## HgZnSe2 [Pmn21]
r2SCAN+rVV10 and r2SCAN results
elastic constant C11: 86.8 GPa
elastic constant C12: 33.8 GPa
elastic constant C13: 50.3 GPa
elastic constant C22: 96.6 GPa
elastic constant C23: 52.6 GPa
elastic constant C33: 74.6 GPa